Calculated properties

Ge3C (Imm2) | AM05 (remark: doubtful: it includes the strain energy of another functional's geometry) | mixing energy relative to Ge and C in the P63/mmc structure: 434.3 meV per atom